Simulation summary

* Hg2ZnCd2MgO6 in Cm, No. 8: PBE+D4 (remark: doubtful: it includes the strain energy of another functional's geometry) energy of mixing from MgCd2Zn3O6 and MgCd2Hg3O6 in the Cm structure 7.406 meV/atom